When an In atom (with a share of the trapped electrons; neighbours O at 2.12, 2.15 and 2.23 Å; nearest metal Ga at 2.72 Å; 3.9 Å from the defect) at an O vacancy holding one H (charge -1; as H on metal; the missing O was bonded to 2 In and 1 Ga; nearest metals Ga at 1.8 Å, In at 2.2 Å, In at 2.5 Å, Ga at 3.2 Å and In at 3.5 Å) in InGaZnO4 in a low-density amorphous state at 5.24 g/cm³ is calculated with HSE06 ΔSCF on r2SCAN geometries (remark: not checked against measurements; a learned potential made the glass; metals trap two of the electrons, and in HSE06 such forms are almost never as stable as charge +1; includes a lasting rearrangement of the glass; without the cell's charged background, about 0.2 eV higher per unit of positive charge), the core-level In 3d binding-energy shift (relative to its element's mean in the defect-free film) is -0.38 eV.